Calculated properties

crystal, system, functional, remark, average BEC of Sc along a [e], mean Born charge of scandium in the b direction [e], mean Z*cc(Sc) [e], average BEC of O along a [e], mean Born charge of oxygen in the b direction [e], mean Z*cc(O) [e]
anatase TiO₂ supercell of 16 formula units with 1 Sc and 1 Sb substituting for Ti, "lowest-energy configuration found, zero stress, space group Pm, axes of the ideal anatase cell with a ≤ b", PBEsol on r²SCAN+rVV10 geometries, not checked against measurements, 4.65, 4.32, 4.08, -3.10, -3.08, -2.73